DFT results

| Formula | Space group | System | Method | Remark | Result |
|---|---|---|---|---|---|
| Ni2AuIn2 | P4/mbm | (101) surface, 12.0 Å film | HSE06 | - | density of states N(E) averaged over approximately EF ± 0.2 eV 0.394 states/eV per atom |
| rhombohedral Sn4Ir3 (10-11) surface | R-3m, No. 166 | 10.7-Å-thick slab | rev-vdW-DF2 | doubtful | density of states N(E) averaged over approximately EF ± 0.2 eV 0.530 states/eV per atom |
| Rh2Cr | - | (001) film, ca. 11 Å thick, outermost chromium exchanged for tungsten | HSE06 | - | density of states N(E) averaged over approximately EF ± 0.2 eV 0.543 states/eV per atom |
| MnCr2WO8 | Cmmm | (100) surface, 9.5 Å film | HSE06 | not the ground state | density of states N(E) averaged over approximately EF ± 0.2 eV 0.108 states/eV per atom; spin polarisation near the Fermi level 100 %; largest atomic spin magnetic moment 3.849 μ_B |